Calculated properties

Al2Tl2Sb2O7 (P-3m1)
functional: a calculation of effective masses (r2SCAN on HSE06's structure, without spin-orbit coupling)
average hole effective mass: 5.67 m₀
electron density-of-states effective mass: 0.89 m₀
lightest principal electron mass: 0.53 m₀
heaviest principal electron mass: 0.66 m₀
energy of the next band above the CBM at the same k-point, relative to the CBM: 1.12 eV
hole DOS mass: 14.78 m₀

potassium lutetium scandium sulfide (K2LuScS4) (P2/m)
functional: a calculation of effective masses (r2SCAN on HSE06's structure, without spin-orbit coupling)
average hole effective mass: 0.80 m₀
electron density-of-states effective mass: 1.34 m₀
lightest principal electron mass: 0.55 m₀
heaviest principal electron mass: 1.18 m₀
energy of the next band above the CBM at the same k-point, relative to the CBM: 0.83 eV
hole DOS mass: 1.60 m₀

thallium titanium oxide (Tl4TiO4) (I4_1/a)
functional: r2SCAN, averaged at 300 K
average hole effective mass: 2.33 m₀

InAgCs2Cl6 double perovskite (Fm-3m)
functional: r2SCAN+rVV10, averaged at 300 K
average hole effective mass: 0.83 m₀

InTeI (Pmn2_1)
functional: r2SCAN+rVV10, averaged at 300 K
average hole effective mass: 1.05 m₀

yttrium aluminum carbide (YAl3C3) (R3m)
functional: r2SCAN+rVV10, averaged at 300 K
average hole effective mass: 0.66 m₀

PbGaCl3 (R3c)
functional: r2SCAN, averaged at 300 K
average hole effective mass: 3.35 m₀

CuTe2I (P1)
functional: a calculation of effective masses (r2SCAN on HSE06+D3's structure, without spin-orbit coupling)
average hole effective mass: 1.14 m₀
electron density-of-states effective mass: 0.63 m₀
lightest principal electron mass: 0.12 m₀
heaviest principal electron mass: 2.17 m₀
energy of the next band above the CBM at the same k-point, relative to the CBM: 0.57 eV
hole DOS mass: 1.60 m₀

SrAcAlSnO6 (R3)
functional: a calculation of effective masses (r2SCAN on HSE06's structure, without spin-orbit coupling)
average hole effective mass: 1.82 m₀
electron density-of-states effective mass: 0.39 m₀
lightest principal electron mass: 0.37 m₀
heaviest principal electron mass: 0.40 m₀
energy of the next band above the CBM at the same k-point, relative to the CBM: 1.51 eV
hole DOS mass: 5.24 m₀

silver niobium oxide (AgNbO3) (R3c)
functional: r2SCAN, averaged at 300 K
average hole effective mass: 2.92 m₀

indium hafnium sulfide (In2HfS5) (P-3m1)
functional: r2SCAN+rVV10, averaged at 300 K
average hole effective mass: 2.40 m₀

Hg2AgSbI2 (I-42d)
functional: r2SCAN, averaged at 300 K
average hole effective mass: 1.07 m₀

In4TeSe5 (P1)
functional: r2SCAN+rVV10, averaged at 300 K
average hole effective mass: 0.75 m₀

HfSe2S (P21/m)
functional: a calculation of effective masses (r2SCAN on HSE06+D3's structure, without spin-orbit coupling)
average hole effective mass: 1.02 m₀
electron density-of-states effective mass: 1.32 m₀
lightest principal electron mass: 0.10 m₀
heaviest principal electron mass: 6.01 m₀
energy of the next band above the CBM at the same k-point, relative to the CBM: 0.35 eV
hole DOS mass: 2.78 m₀

In3AsSe2S (Amm2)
functional: a calculation of effective masses (r2SCAN on HSE06+D3's structure, without spin-orbit coupling)
average hole effective mass: 0.85 m₀
electron density-of-states effective mass: 0.13 m₀
lightest principal electron mass: 0.12 m₀
heaviest principal electron mass: 0.16 m₀
energy of the next band above the CBM at the same k-point, relative to the CBM: 0.81 eV
hole DOS mass: 1.98 m₀

W2MoSe6 (P-62m)
functional: r2SCAN+D4, averaged at 300 K
average hole effective mass: 1.20 m₀

bismuth niobium oxide (BiNbO4) (C2/c)
functional: a calculation of effective masses (r2SCAN on HSE06's structure, without spin-orbit coupling)
average hole effective mass: 0.87 m₀
electron density-of-states effective mass: 2.929 m₀
lightest principal electron mass: 0.629 m₀
heaviest principal electron mass: 8.828 m₀
energy of the next band above the CBM at the same k-point, relative to the CBM: 0.60 eV
hole DOS mass: 1.919 m₀

CaB3C4N (P-6m2)
functional: a calculation of effective masses (r2SCAN on HSE06's structure, without spin-orbit coupling)
average hole effective mass: 0.49 m₀
electron density-of-states effective mass: 0.62 m₀
lightest principal electron mass: 0.40 m₀
heaviest principal electron mass: 0.78 m₀
energy of the next band above the CBM at the same k-point, relative to the CBM: 1.50 eV
hole DOS mass: 1.20 m₀

barium platinum bromide (BaPtBr6) (F-43m)
functional: r2SCAN+rVV10, averaged at 300 K
average hole effective mass: 1.44 m₀

potassium phosphide (K2P3) (Fmmm)
functional: r2SCAN, averaged at 300 K
average hole effective mass: 0.811 m₀

Cd2LaSbO6 (P2_1)
functional: r2SCAN, averaged at 300 K
average hole effective mass: 4.90 m₀

ZnB2Se4 (I-4)
functional: r2SCAN+rVV10, averaged at 300 K
average hole effective mass: 0.82 m₀

rubidium calcium iodide (RbCaI3) (Pnma)
functional: r2SCAN+rVV10, averaged at 300 K
average hole effective mass: 1.42 m₀

Al3Li5Si2P2 (I-4m2)
functional: a calculation of effective masses (r2SCAN on HSE06's structure, without spin-orbit coupling)
average hole effective mass: 0.41 m₀
electron density-of-states effective mass: 0.36 m₀
lightest principal electron mass: 0.24 m₀
heaviest principal electron mass: 0.69 m₀
energy of the next band above the CBM at the same k-point, relative to the CBM: 0.08 eV
hole DOS mass: 1.24 m₀

sodium calcium gold antimonide (Na2Ca3AuSb3) (Amm2)
functional: a calculation of effective masses (r2SCAN on HSE06's structure, without spin-orbit coupling)
average hole effective mass: 0.37 m₀
electron density-of-states effective mass: 0.69 m₀
lightest principal electron mass: 0.17 m₀
heaviest principal electron mass: 2.78 m₀
energy of the next band above the CBM at the same k-point, relative to the CBM: 1.16 eV
hole DOS mass: 0.51 m₀

Cd4CsAs2I3 (P-4m2)
functional: r2SCAN+rVV10, averaged at 300 K
average hole effective mass: 0.63 m₀

ZnMgSi2O6 (C2/c)
functional: r2SCAN, averaged at 300 K
average hole effective mass: 7.93 m₀

SrLu2Po4 (P2/m)
functional: r2SCAN+rVV10, averaged at 300 K
average hole effective mass: 0.35 m₀

thallium indium chromium iodide (Tl2InCrI6) (R-3)
functional: r2SCAN, averaged at 300 K
average hole effective mass: 0.87 m₀

alpha-ZrNCl
functional: r2SCAN+rVV10, averaged at 300 K
average hole effective mass: 0.76 m₀

cubic PdK2Br6
functional: r2SCAN+rVV10, averaged at 300 K
average hole effective mass: 1.31 m₀

KCrSnSe4 (Pm)
functional: r2SCAN+rVV10, averaged at 300 K
average hole effective mass: 0.96 m₀